Computed values

## Hf1 Nb1 O6 Pb2 (space group I4/m)
SevenNet-l3i5 (machine-learned potential) results
shear modulus (Hill average): 49.02 GPa
Young's modulus (Hill average): 133.1 GPa
elastic constant C11: 211.0 GPa
elastic constant C12: 122.8 GPa
elastic constant C13: 110.8 GPa
elastic constant C33: 299.1 GPa

## LuFe2Pb2 (space group I4/mmm)
SevenNet-0 (machine-learned potential) results
remark: doubtful: it relaxed to a cell whose proportions differ from the given one's by over 8%
shear modulus (Hill average): 24.93 GPa
Young's modulus (Hill average): 66.90 GPa
elastic constant C11: 88.89 GPa
elastic constant C12: 63.51 GPa
elastic constant C13: 50.99 GPa
elastic constant C33: 128.5 GPa

## MoGeSi (space group I4mm)
DFT (PBE) results
shear modulus (Hill average): 149.6 GPa
Young's modulus (Hill average): 351.7 GPa
elastic constant C11: 338.5 GPa
elastic constant C12: 111.1 GPa
elastic constant C13: 85.28 GPa
elastic constant C33: 385.4 GPa

## Ag1 Cu2 Pd3 Sn2 (space group Pm)
MACE-MPA-0 (machine-learned potential) results
shear modulus (Hill average): 28.63 GPa
Young's modulus (Hill average): 78.70 GPa
Poisson's ratio (Hill average): 0.374
longitudinal speed of sound in a polycrystal: 3.761 km/s
transverse speed of sound in a polycrystal: 1.685 km/s
elastic Debye temperature: 223.2 K